{"compound": "Ga vacancy near the pseudomorphic Al0.25Ga0.75N/GaN(0001) interface", "system": "1.0 Å deep in Al0.25Ga0.75N, from interface 2 (N-polar (000-1) GaN against Al0.25Ga0.75N), 4-fold N coordinated", "method": "HSE", "remark": "one site in one model; a broken-symmetry spin state; this method missed its lab check", "effective correlation energy U for defect charge q = 0 [eV]": 0.69}
{"compound": "self-trapped holes (a peroxide at charge +2) in amorphous In-Ga oxide (In:Ga = 1:5)", "system": "on atoms close to (within a few Å) an O site at the valence band edge, originally O–Ga = 1.77 Å, 1.78 Å", "method": "r²SCAN", "remark": "a learned potential made the glass; not checked against measurements, and a related check on crystals missed; a single hole may be bound too weakly; one site in one model", "effective correlation energy U [eV]": -0.14}
{"compound": "O interstitial near the SiO2/4H-SiC(1-100) interface", "system": "0.1 Å from interface 2 on the a-SiO2 side, q = +2: 1 C + 2 Si neighbours, q = -2: 2 Si neighbours", "method": "HSE", "remark": "one site in one model; this method missed its lab check", "effective correlation energy U for defect charge q = +1 [eV]": 0.71}
{"compound": "oxygen vacancy near the a-ZrO2/a-Al2O3 interface", "system": "2.0 Å deep in the a-ZrO2 layer measured from interface 1, bonded to 3 Zr", "method": "HSE", "remark": "one site in one model; a lower electronic state wasn't relaxed; not converged with the cell's size; this method missed its lab check", "effective correlation energy U for defect charge q = -1 [eV]": 0.27}
{"compound": "interstitial H near the interface of nitrided SiO2 on Si0.75Ge0.25(110) strained to Si", "system": "9.5-Å depth in Si0.75Ge0.25 relative to interface 1, 2 Si first neighbours at q = +1 versus 1 at q = -1", "method": "HSE", "remark": "one site in one model; this method missed its lab check", "effective correlation energy U for defect charge q = 0 [eV]": -0.44}
{"compound": "interstitial O near the interface of amorphous HfO2 on amorphous In2O3", "system": "2.5 Å into the amorphous HfO2 from interface 1, bonded to 2 Hf + 1 O at charge +2, bonded to 3 Hf at charge -2", "method": "r²SCAN", "remark": "one site in one model; includes a wider rearrangement of the stack; the defect moves or rebonds away from this site; not converged with the cell's size; its depth differs with its charge; the same calculation in HSE06 missed its lab check", "effective correlation energy U for defect charge q = -1 [eV]": -1.16}
{"compound": "interstitial O2 in amorphous In-Ga-O (In:Ga = 3:1)", "system": "void-adjacent site whose q = 0 configuration is triplet O2 with neither O metal-bound", "method": "HISS", "remark": "a learned potential made the glass; not checked against measurements, and a related check on crystals missed; one site in one model", "effective correlation energy U [eV]": 0.34}
{"compound": "interstitial Si near the interface of HfO2/SiO2 on Si(001)", "system": "1.3 Å into the amorphous HfO2 from interface 2, the first interface of SiO2 with HfO2, bonded to 1 Hf + 3 O at charge +2, bonded to 3 O + 1 Si at charge 0", "method": "HISS", "remark": "one site in one model; includes a wider rearrangement of the stack; its depth differs with its charge; the same calculation in HSE06 missed its lab check", "effective correlation energy U for defect charge q = +1 [eV]": 0.31}
{"compound": "hydrogen interstitial close to the amorphous Al2O3/amorphous SiO2 interface", "system": "2.6 Å inside a-Al2O3 from interface 1, coordinated by 1 O (q = +1) or 2 Al (q = -1)", "method": "HISS", "remark": "one site in one model; includes a wider rearrangement of the stack; the H stays a proton, with its electrons on the stack's own atoms; its depth differs with its charge; the same calculation in HSE06 missed its lab check", "effective correlation energy U for defect charge q = 0 [eV]": -2.56}
{"compound": "La on Hf's site near the interface of amorphous HfO2 on amorphous InGaZn4O7", "system": "0.8 Å into the amorphous HfO2 from interface 1, at a site bonded to 5 O", "method": "HSE", "remark": "one site in one model; involves a charge at which the stack's own anions bond to each other; this method missed its lab check", "effective correlation energy U for defect charge q = 0 [eV]": -1.23}
{"compound": "Al2O3/In0.5Ga0.5As(110) interface with a nearby indium vacancy", "system": "2.6 Å into In0.5Ga0.5As from interface 2, lower (110) face of In0.5Ga0.5As against Al2O3, site bonded to 4 As", "method": "r²SCAN", "remark": "one site in one model; includes a wider rearrangement of the stack; the carrier is trapped on other atoms nearby; the defect moves or rebonds away from this site; not converged with the cell's size; an unsure charge correction; the same calculation in HSE06 missed its lab check", "effective correlation energy U for defect charge q = -1 [eV]": 2.17}
{"compound": "interstitial O near the interface of amorphous Al2O3 on amorphous In3GaZn2O8", "system": "0.3 Å into the amorphous Al2O3 from interface 1, bonded to 3 Al at charge 0, bonded to 3 Al + 1 In at charge -2", "method": "TASK", "remark": "one site in one model; the defect moves or rebonds away from this site; its depth differs with its charge; the same calculation in HSE06 missed its lab check", "effective correlation energy U for defect charge q = -1 [eV]": -0.37}